DFT results

compound  system  theory  remark  result
Al2O3 on GaN(0001)  N atom (bonded to 4 Ga at 1.94 to 2.06 Å; 2.3 Å from the defect's centre; 1.4 Å into the GaN from the interface at the Ga face (0001) of GaN) at interstitial H (charge -1; 2.7 Å into the GaN from the interface at the Ga face (0001) of GaN) in a stack  HSE06 ΔSCF  atoms' shifts narrowly missed their lab check; one small model of the interface; the glass has partly ordered  N 1s binding energy shift with respect to the same atom without the defect -0.70 eV
a shorted capacitor of wurtzite Al0.67Sc0.33N (0001) between W(110) electrodes  8 cation planes thick, ordered alloy with zigzag chains of the rarer cation, bcc W strained to fit the film, abrupt single-domain model, with 1 N added for each outermost cation at its top interface, polarized away from the top interface  r2SCAN+rVV10  not checked against measurements; an electrode reconstructed  mid-film out-of-plane polarization as a fraction of the bulk value 93 %